Simulation summary

crystal, space group, theory, remark, mixing enthalpy with respect to I-4 BeAg2SiSe4 and I-4 BeNa2SiSe4 [meV atom⁻¹]
BeNaAgSiSe4, I-4, DFT (LDA), doubtful: the cell and its end members may not have kept one structure, 28.29